amorphous-phase InGaZnO₄, In atom (with a share of the trapped electrons; neighbours O at 2.15, 2.25, 2.29 and 2.31 Å; nearest metal Zn at 2.88 Å; 2.98 Å from the defect) at interstitial H (charge -1; as a hydroxyl; nearest metals Zn at 2.3 Å, Ga at 2.3 Å, Ga at 2.5 Å, Ga at 2.6 Å and Zn at 2.9 Å) | r2SCAN meta-GGA (remark: not checked against measurements; a learned potential made the glass; it may ionize in a larger cell; metals trap two of the electrons, and in HSE06 such forms are almost never as stable as charge +1; without the cell's charged background, about 0.2 eV higher per unit of positive charge; with the core hole its sign may differ) | initial-state In 1s binding-energy shift (relative to its element's mean in the defect-free film): -0.17 eV | initial-state In 1s binding-energy shift (relative to the same atom without the defect): -0.04 eV
amorphous oxide with a metal composition of In:Ga:Zn = 2:1:1, In atom (bonded to 5 O; 3.10 Å from the defect) at an O vacancy holding two H (charge 0; as two H on metals; the missing O was bonded to 3 In and 1 Zn; nearest metals In at 2.0 Å, In at 2.2 Å, In at 2.3 Å, Zn at 3.1 Å and Ga at 3.6 Å) | r2SCAN meta-GGA (remark: not checked against measurements; a learned potential made the glass; with the core hole its sign may differ) | initial-state In 1s binding-energy shift (relative to its element's mean in the defect-free film): 0.67 eV | initial-state In 1s binding-energy shift (relative to the same atom without the defect): 0.12 eV